DFT results

DFT-r2SCAN run on CaNb3O6 (space group Immm, no. 71) finished: mean on site force constant (Ca) = 124 N/m, mean on site force constant (Nb) = 364 N/m, mean on site force constant (O) = 195 N/m
r2SCAN+rVV10 run on Cu2Ga2Te3Se (space group C2, no. 5) finished: formation energy = -0.37 eV per atom